PET-OMat-S (machine-learned potential) predicts that tetragonal HfO₄W in P4/nmm, no. 129 (biaxial ε_∥ = +2%, (001) plane) has a strain energy of 14.97 meV atom⁻¹ and a mean in-plane normal stress in the tension-positive convention of 10.74 GPa.

rigid-ion Morse (force field) predicts that cubic Li₂O₈Ti₃Zn in P2₁3, no. 198 (biaxial ε_∥ = +0.8%, (001) plane) (remark: doubtful: the cell isn't fully relaxed) has a strain energy of 0.764 meV atom⁻¹ and a mean in-plane normal stress in the tension-positive convention of 1.368 GPa.